Calculations on a Si dangling bond (backed by three O) near the interface of SiO2 on Si(110) (4.3 Å into the amorphous SiO2 from interface 2, total charge 0, reaction: Si• + H2 → Si-H + H) with HISS (remark: one path at one site in one model; the reactants have a lower arrangement; the same calculation in HSE06 missed its lab check) yield an initial-state energy, E_IS, with the lone neutral dangling bond and H₂ in the gas phase as the energy zero of 0.34 eV.

With HISS, we obtain for a C dangling bond (backed by three Si) near the interface of SiO2 on the polar faces of 4H-SiC (0.8 Å into the 4H-SiC from interface 2, the C face, (000-1), of 4H-SiC against SiO2, total charge 0, reaction: C• + H2 → C-H + H) (remark: one path at one site in one model; the same calculation in HSE06 missed its lab check) an initial-state energy, E_IS, with the lone neutral dangling bond and H₂ in the gas phase as the energy zero of 0.38 eV, an E_TS relative to neutral DB + H₂(g) of 0.62 eV and a ΔE(∞), reactants and products each at infinite separation of 0.05 eV.